Calculated properties

TM run on tetragonal ordered LiGa0.5Al0.5O2 (space group I-4) finished: formation energy per atom = -2.4 eV per atom
LDA run on hexagonal RbZnSb (space group P63/mmc) finished: formation energy per atom = -0.4 eV per atom
GGA-PBEsol run on tetragonal CaAuAl6 (space group P4/mmm) finished: bulk resistivity at room temperature = 12 μΩ-cm
LDA run on SrSn2 (space group P-3m1) finished: calculated bandgap energy = 0.0 eV
HSE run on monoclinic ordered Ca2MgS0.5Se2.5 (space group C2/m) (remark: doubtful: it includes the strain energy of another functional's geometry) finished: mixing energy relative to Mg6SSe5 and Ca6SSe5 in the C2/m structure = 31.27 meV atom⁻¹
r²SCAN run on tetragonal NaAg4Cl5 (space group I4/mmm), uniaxial strain ε = +0.75% along [001] finished: strain energy per atom = 0.162 meV atom⁻¹, σ_uniaxial (tensile > 0) = 0.321 GPa
LDA run on IrPt3Si8 (space group Pm-3m) finished: density of states within about 0.4 eV of the Fermi energy = 0.167 states/eV per atom
GGA-PBEsol run on triclinic Cu2CdSnS2TeSe (space group P1) finished: formation energy per atom = -0.3 eV per atom